DFT results

formula & case & theory & remark & shortest C–Ir bond length between adsorbate and surface [angstrom] & longest C–H bond in the adsorbed species [angstrom] & internal C-C bond length of the adsorbate [angstrom] & C–I bond distance in the adsorbate [angstrom] \\
\hline
CH2CH2I on Ir(111) in the presence of preadsorbed acac (3.1 ligands/nm²) & 1.61 nm² cell, acac: acetylacetonate & rev-vdW-DF2 & the layer rearranges into a higher form than its reference, and a lower one may exist; an adsorbed state may be short-lived; the layer has a lower arrangement that the search missed; the search may have missed a lower arrangement of the layer & 2.14 & 1.10 & 1.48 & 2.31 \\